{"compound": "tetragonal CrCs4Te4", "space_group": "I-42m, #121", "method": "MACE-MPA-0+D3(BJ) (machine-learned potential)", "shear modulus (Hill average) [GPa]": 7.62, "Young's modulus (Hill average) [GPa]": 19.43, "elastic constant C11 [GPa]": 23.09, "elastic constant C12 [GPa]": 7.21, "elastic constant C13 [GPa]": 7.68, "elastic constant C33 [GPa]": 42.21}
{"compound": "triclinic AuAg3S6", "space_group": "P1, #1", "method": "PBEsol", "shear modulus (Hill average) [GPa]": 11.19, "Young's modulus (Hill average) [GPa]": 30.86, "Poisson's ratio (Hill average)": 0.379, "longitudinal speed of sound in a polycrystal [km/s]": 3.108, "transverse speed of sound in a polycrystal [km/s]": 1.372, "elastic Debye temperature [K]": 170.1}
{"compound": "cubic PdMn2Cr", "space_group": "Fm-3m, #225", "method": "PET-OMat-S (machine-learned potential)", "remark": "doubtful: the cell is unstable against strain in DFT", "shear modulus (Hill average) [GPa]": 25.74, "Young's modulus (Hill average) [GPa]": 72.42, "elastic constant C11 [GPa]": 140.7, "elastic constant C12 [GPa]": 124.2, "elastic constant C44 [GPa]": 52.53, "Poisson's ratio (Hill average)": 0.407}
{"compound": "trigonal Nb2TiSi2C5", "space_group": "P3m1, #156", "method": "PET-OMat-S (machine-learned potential)", "shear modulus (Hill average) [GPa]": 53.72, "Young's modulus (Hill average) [GPa]": 146.6, "elastic constant C11 [GPa]": 299.6, "elastic constant C12 [GPa]": 112.9, "elastic constant C13 [GPa]": 122.0, "elastic constant C33 [GPa]": 313.0}